| Formula | Space group | Case | Method | Remark | Result |
|---|---|---|---|---|---|
| SnSi5C6 | P3m1, #156 | - | DFT-r2SCAN | - | hole mass (harmonic mean over directions) 0.606 m_e |
| tritin tetranitride | I-43d, #220 | - | DFT-PBEsol | doubtful | hole mass (harmonic mean over directions) 0.888 m_e |
| ZrHf3S4Se4 | P3m1, #156 | +1.6% biaxial strain in the (0001) plane | DFT-PBE | - | hole mass (harmonic mean over directions) 0.627 m_e |
| CdZn2SeTe2 | Cm | +2.4% biaxial strain in the (010) plane, other dimensions held | DFT-PBEsol | - | hole mass (harmonic mean over directions) 0.136 m_e; energy relative to the unstrained cell 11.32 meV/atom; mean in-plane stress, positive in tension 2.580 GPa |